Simulation summary

Formula  System  Functional  Remark  ¹⁷O quadrupole coupling constant (C_Q) [MHz]  ηQ
a-InGaZnO4 obtained at a quenching rate of 3 K ps⁻¹  O atom (bonded to 1 In, 2 Ga and 1 Zn; 3.37 Å from the defect) at an O vacancy holding one H (charge -1; as H on metal; the missing O was bonded to 2 In and 1 Zn; nearest metals Zn at 1.4 Å, Ga at 1.5 Å, In at 2.4 Å, Zn at 2.9 Å and Zn at 3.5 Å)  DFT-r2SCAN  such values missed their lab check; a learned potential made the glass; metals trap two of the electrons, and in HSE06 such forms are almost never as stable as charge +1  -2.14  0.27